Simulation summary

With PBEsol, we obtain for Cu2AgB (R3m) (remark: without LO-TO splitting) a highest phonon wavenumber at q = 0 (without LO–TO splitting) of 546 1/cm.
With r²SCAN, we obtain for BaPt4Cd (F-43m) (lattice fixed to that of BaPt4In) (remark: without LO-TO splitting) a highest phonon wavenumber at q = 0 (without LO–TO splitting) of 191 1/cm.